First-principles data

Mg2Zn2CdSe4Te (Cm), Cm order with 50% unlike pairs by r2SCAN -> energy difference ΔE with respect to the Cm arrangement having 47% dissimilar-atom pairs -1.515 meV atom⁻¹
Mn5Ir4 (I4/mmm, tetragonal), under an applied pressure of 3 GPa by v2-sregTM (remark: not the ground state; doubtful) -> total magnetic moment per atom 0.9 μB per atom
CaPd4O8 (R-3m), +1.5% biaxial strain in the (0001) plane by r2SCAN -> (0001) out-of-plane strain -1.763 %
Rh4PtSi2 (R-3m, rhombohedral) by MACE-MPA-0 (machine-learned potential) -> cell volume per atom 15 Å3/atom
ordered InP0.375Sb0.625 (Cm, monoclinic), ordered Cm structure with 29% unlike-atom pairs by r2SCAN50 -> theoretical band gap 2.2 eV
LaCoSn6 (P4/mmm, tetragonal), under an applied pressure of 1 GPa by PBEsol -> density of states within about 0.2 eV of the Fermi energy 0.801 states/eV per atom
Ga4Al2P3As3 (Pm, monoclinic), uniaxial ε_[100] = +3.6%, ε⊥ = 0 by r2SCAN -> electron effective mass m* 0.20 mₑ
Zr3Pt2NiGe3 (P3m1, trigonal) by r2SCAN-L -> hole effective mass (harmonic mean over directions) 0.500 mₑ
W3ZrS7Te (P3m1, trigonal), under an applied pressure of 2 GPa by LDA -> theoretical band gap 0.0 eV
Mo2IrAg2Pt3 (Pmm2, orthorhombic), -3% uniaxial deformation along [001] by PET-OMat-S (machine-learned potential) -> strain-induced change in total energy 10.38 meV atom⁻¹, applied uniaxial stress (σ > 0 for tension) -6.925 GPa
HfZrS3 (C2/m, monoclinic), uniaxial ε_[100] = +2.4%, ε⊥ = 0 by PBEsol -> theoretical band gap 0.0 eV
ScSiNO2 (Imma, orthorhombic) by TM -> electron effective mass m* 0.84 mₑ